DFT results

formula	symmetry	system	method	total net spin on calcium atoms [electrons]	total net spin on gallium atoms [electrons]	total net spin on indium atoms [electrons]	total net spin on oxygen atoms [electrons]
β-Ga2O3	C2/m	Ca on Ga's site next to In on Ga's site, charge 0, spin 1/2, on the Ga site with 6 O at a mean 2.00 Å and the Ga site with 6 O at a mean 2.00 Å, about C1 symmetry	PBEsol on HSE06 geometries	0.00	-0.01	0.00	1.02